Simulation summary

| formula | symmetry | case | method | VBM depth below vacuum [eV] |
|---|---|---|---|---|
| Ca₂CdO₃ | - | (001) slab, ~10 Å slab cut parallel to {110} of the cubic parent structure, with Mg occupying the outermost Ca sites | GGA-PBEsol | 4.57 |
| monoclinic ordered Cd₀.₆Hg₀.₄S₀.₆Se₀.₄ | #5 | (100) facet, 4.7 Å thin film | HSEsol | 6.42 |
| monoclinic Sb₆S₂Te₇ | #12 | (100) facet, 8.3 Å thin film | HSE12 | 5.21 |
| Ca2NCl | P63/mmc | (11-20) surface, 5.4 Å film | HISS | 3.62 |